r²SCAN on HSE06 geometries gives an O vacancy defect (Vac_O) in HfZrO4 (Pc) (polar orthorhombic phase, Hf and Zr in alternate (001) planes, charge +1, spin 1/2, on the O site with 1 Hf and 2 Zr at a mean 2.11 Å, about C1 symmetry, nucleus: Zr with 6 O at 2.01 to 2.25 Å, 3.94 Å from the atom with the most spin) (remark: the isotropic part lacks core polarization; in a test radical the isotropic part was over 25% off the all-electron value) a ⁹¹Zr dipolar hyperfine term T (A∥ = a_iso + 2T) of -8.29 MHz.